{"formula": "diamond cubic elemental silicon", "sg": "Fd-3m", "case": "carbon–vacancy pair, charge +1, spin 1/2, about C3v symmetry, nucleus: Si with 4 Si at 2.35 to 2.41 Å, 3.75 Å from the atom with the most spin, mean of 6 alike", "xc": "HSE06", "remark": "sensitive to the k-mesh; the isotropic part lacks core polarization", "eigenvalue of A(²⁹Si) closest to zero [MHz]": -5.40, "²⁹Si A-tensor principal component of second-largest magnitude [MHz]": -5.84, "²⁹Si principal hyperfine coupling constant of largest magnitude [MHz]": -10.1}
{"formula": "4H-carborundum", "case": "boron replacing silicon adjacent to interstitial hydrogen, 4H polytype, charge -1, spin 1/2, on the hexagonal site of Si, about C3v symmetry, nucleus: Si with 4 C at 1.88 to 1.89 Å, 4.77 Å from the atom with the most spin, mean of 3 alike", "xc": "HSE06", "remark": "the isotropic part lacks core polarization", "eigenvalue of A(²⁹Si) closest to zero [MHz]": -9.68, "²⁹Si A-tensor principal component of second-largest magnitude [MHz]": -9.95, "²⁹Si principal hyperfine coupling constant of largest magnitude [MHz]": -9.99}
{"formula": "β-trisilicon tetranitride", "case": "titanium replacing silicon adjacent to a nitrogen vacancy, charge -2, spin 1/2, on the N site with 3 Si at a mean 1.74 Å, about Cs symmetry, nucleus: Si with 4 N at 1.67 to 1.75 Å, 2.99 Å from the atom with the most spin, mean of 2 alike", "xc": "HSE06", "remark": "the isotropic part lacks core polarization", "eigenvalue of A(²⁹Si) closest to zero [MHz]": -11.6, "²⁹Si A-tensor principal component of second-largest magnitude [MHz]": -12.3, "²⁹Si principal hyperfine coupling constant of largest magnitude [MHz]": -14.0}